With PET-OMat-S (machine-learned potential), we obtain for Ca2HfS4 [I4/mmm] a frequency of the lowest Γ-point optical mode (negative values denote imaginary frequencies) of -103.8 cm⁻¹.

Calculations on TiPtAg [I4mm, No. 107] (lattice parameters set to TiNiAg values) with PBEsol yield a frequency of the lowest Γ-point optical mode (negative values denote imaginary frequencies) of 167.9 cm⁻¹.

With HSE06, we obtain for Rh2CuZn3 [Cmmm] (on the lattice of Rh2AgZn3) a frequency of the lowest Γ-point optical mode (negative values denote imaginary frequencies) of 67.91 cm⁻¹.

Calculations on NiCo3 [Pmmm] with PBEsol yield a frequency of the lowest Γ-point optical mode (negative values denote imaginary frequencies) of 149.9 cm⁻¹.

Calculations on ordered Cs0.5K0.5InO [Cm, No. 8] with PBEsol yield a frequency of the lowest Γ-point optical mode (negative values denote imaginary frequencies) of 54.73 cm⁻¹.

Calculations on NiAs-type NbS with PBEsol yield a frequency of the lowest Γ-point optical mode (negative values denote imaginary frequencies) of 155.3 cm⁻¹.

With HSE06, we obtain for CsRb2Ir3S6 [Cm, No. 8] (biaxial ε_∥ = +2%, (001) plane) a frequency of the lowest Γ-point optical mode (negative values denote imaginary frequencies) of 69.27 cm⁻¹.

Calculations on CaRuZn [Imma, No. 74] with PBEsol yield a frequency of the lowest Γ-point optical mode (negative values denote imaginary frequencies) of 130.3 cm⁻¹, an electron-phonon coupling constant λ of 0.473 and an electronic mean free path ℓ at 300 K of 4.838 nm.

With PET-OMat-S (machine-learned potential), we obtain for Mo2Co2PtNi [P4/mmm, No. 123] (lattice parameters set to Fe2Co2PtNi values) a frequency of the lowest Γ-point optical mode (negative values denote imaginary frequencies) of 61.73 cm⁻¹.

With PBEsol, we obtain for Ti3MoSi2 [Fmm2] a frequency of the lowest Γ-point optical mode (negative values denote imaginary frequencies) of 163.7 cm⁻¹, an electron-phonon coupling constant λ of 0.417 and an electronic mean free path ℓ at 300 K of 3.546 nm.

With r2SCAN+D3(BJ), we obtain for BeCdO2 [Pmn21] a frequency of the lowest Γ-point optical mode (negative values denote imaginary frequencies) of 71.86 cm⁻¹, a direction-averaged optical dielectric constant of 4.408 and a zero-frequency electronic refractive index (directional average) of 2.100.

With MACE-MPA-0 (machine-learned potential), we obtain for MgSn2Te3 [P-3m1, No. 164] a frequency of the lowest Γ-point optical mode (negative values denote imaginary frequencies) of 39.40 cm⁻¹.

With PET-OMat-S (machine-learned potential), we obtain for VRh [P2/m] (-1% biaxial strain in the (001) plane) a frequency of the lowest Γ-point optical mode (negative values denote imaginary frequencies) of 112.5 cm⁻¹.

Calculations on Ta3In [Pm-3n, No. 223] (6 GPa) with SG4 (remark: doubtful) yield a frequency of the lowest Γ-point optical mode (negative values denote imaginary frequencies) of 71.91 cm⁻¹.

With r2SCAN, we obtain for 8H-SiC (biaxial ε_∥ = +0.5%, (0001) plane) a frequency of the lowest Γ-point optical mode (negative values denote imaginary frequencies) of 115.2 cm⁻¹, a κ_l,avg (300 K) of 329.1 W/m-K, a basal-plane (⊥ c) lattice thermal conductivity at T = 300 K of 369.4 W/m-K, a c-axis phonon thermal conductivity κ_ph at T = 300 K of 248.5 W/m-K and an isotropic average of the lattice thermal conductivity tensor at 300 K in the absence of isotopic disorder of 369.9 W/m-K. When SiC (4H, P63mc) is measured, the thermal conductivity is 4.9 W/(cm K), or 490 W/(m K) (very high purity, lightly n-type). When SiC (6H, P63mc) is measured, the thermal conductivity is 4.9 W/(cm K) (single crystal, in the basal plane, 300 K, n-type, N impurity 1e17 per cm3, longitudinal heat flow). When unstrained SiC (6H, P63mc) is measured, the thermal conductivity is 273 W/(m K) (single crystal, along c, 300 K, semi-insulating).

Calculations on TiW2Al2 [P4/mbm, No. 127] with HSE06 yield a frequency of the lowest Γ-point optical mode (negative values denote imaginary frequencies) of 76.40 cm⁻¹.